Simulation summary

| crystal | symmetry | case | theory | remark | surface energy per unit area [J m-2] |
|---|---|---|---|---|---|
| Mn4Co3 | R-3, #148 | (12-32) facet | r2SCAN | - | 2.4 |
| Cu2GeTeS2 | Cc, #9 | (001) facet | r2SCAN | may be polar | 0.4 |
| RaSi4O9 | P321, #150 | (10-10) facet | r2SCAN | - | 1.4 |
| Ag2Mo2O7 | P-1 | (010) surface | r2SCAN | - | 0.3 |
| FeZn | P4/mmm, #123 | (001) facet | r2SCAN | - | 2.0 |
| Fe3Pd | Fm-3m, #225 | (210) facet | r2SCAN | - | 2.2 |
| Lu8Y7GaO24 | P-3m1, #164 | (0001) facet | r2SCAN | - | 1.3 |
| chalcopyrite CdSnAs2 | - | (312) facet | r²SCAN+rVV10 | - | 0.8 |
| Nd2MgSe4 | Fd-3m, #227 | (310) facet | r²SCAN+rVV10 | - | 0.7 |
| Bi3PtO7 | C2221 | (112) surface | r²SCAN+rVV10 | - | 0.8 |
| BaSn(AsO4)2 | C2/m | (101) surface | r2SCAN | - | 0.7 |
| La27Pt17Sn | P1, #1 | (011) facet | r2SCAN | - | 0.8 |
| Ta3Si2 | P4/mbm, #127 | (211) facet | r2SCAN | - | 2.1 |
| NiPd2Te2 | Ibam, #72 | (010) facet, NM calculation | r²SCAN+rVV10 | - | 0.4 |
| Sc9Al3N2 | P4/mmm, #123 | (100) facet | r2SCAN | - | 1.4 |
| CaPt4Si2 | P4_2/mnm, #136 | (111) facet | r2SCAN | - | 1.4 |
| CuBSeS | I2_12_12_1, #24 | (012) facet | r2SCAN | - | 0.4 |
| InAl2Sb3 | Cc | (13-3) surface | r2SCAN | - | 0.6 |
| TiCoPt | Cmcm, #63 | (111) facet | r2SCAN | - | 2.1 |
| CdZn2S3 | Cc, #9 | (101) facet | r2SCAN | - | 0.5 |
| TlBiTe2 | R-3m, #166 | (10-17) facet | r²SCAN+rVV10 | - | 0.4 |
| ZrTaOs | Imma, #74 | (110) facet | r2SCAN | - | 2.7 |
| Ba2Ta2O7 | Cmcm | (010) surface | r2SCAN | - | 0.4 |
| Nd2Ir2O7 | Fd-3m, #227 | (110) facet | r2SCAN | - | 1.5 |